Simulation summary

At the PBE level, a (001) slab of B27-TiB (6.9 Å thick layer) shows a γ_surf of 3.09 J/m2.

At the PET-OMat-S (machine-learned potential) level, a (11-20) slab of Au1 In1 Te2 (R3m) (4.5 Å thick layer) shows a γ_surf of 0.09 J/m2.

According to r2SCAN, the (11-20) surface of AgBiAsI (R3m) (6.2 Å film) has a γ_surf of 0.33 J/m2.

According to LAK, the (110) surface of rock-salt MgSe (Fm-3m) (7.8 Å film) (remark: doubtful: it includes the strain energy of another functional's geometry) has a γ_surf of 0.68 J/m2.